CuMnIrS4 in Imma, 193Ir Mössbauer spectrum / DFT-r2SCAN / quadrupole splitting (QS) at the Ir site: -1.25 mm/s / V_zz(Ir): -8.07 ×10²¹ V/m² / Ir-site field-gradient asymmetry parameter: 0.10
intermetallic ScIr2Al in P4/mmm, 193Ir Mössbauer spectrum / DFT-r2SCAN / quadrupole splitting (QS) at the Ir site: -0.90 mm/s / V_zz(Ir): -5.84 ×10²¹ V/m² / Ir-site field-gradient asymmetry parameter: 0.00
intermetallic ScNi2Au in P4/mmm, 197Au Mössbauer spectrum / DFT-r2SCAN / quadrupole splitting (QS) at the Au site: -0.79 mm/s / V_zz(Au): -7.47 ×10²¹ V/m² / Au-site field-gradient asymmetry parameter: 0.00
gold aluminum sulfide (AuAlS2) in Pccm, 197Au Mössbauer spectrum / r²SCAN+rVV10 / quadrupole splitting (QS) at the Au site: -4.79 mm/s / V_zz(Au): -44.2 ×10²¹ V/m² / Au-site field-gradient asymmetry parameter: 0.36
intermetallic RhIrBi6 in C2/m, 193Ir Mössbauer spectrum / r²SCAN+rVV10 / quadrupole splitting (QS) at the Ir site: -0.12 mm/s / V_zz(Ir): -0.76 ×10²¹ V/m² / Ir-site field-gradient asymmetry parameter: 0.62
intermetallic SrIr2Zn3 in P6/mmm, 193Ir Mössbauer spectrum / DFT-r2SCAN / quadrupole splitting (QS) at the Ir site: -3.08 mm/s / V_zz(Ir): -18.4 ×10²¹ V/m² / Ir-site field-gradient asymmetry parameter: 0.73
MgIr4B4 in P42/n, 193Ir Mössbauer spectrum / DFT-r2SCAN / quadrupole splitting (QS) at the Ir site: 2.78 mm/s / V_zz(Ir): 17.7 ×10²¹ V/m² / Ir-site field-gradient asymmetry parameter: 0.33
intermetallic Pd3Ag4Au in Immm, 197Au Mössbauer spectrum / DFT-r2SCAN / quadrupole splitting (QS) at the Au site: 0.97 mm/s / V_zz(Au): 8.80 ×10²¹ V/m² / Au-site field-gradient asymmetry parameter: 0.49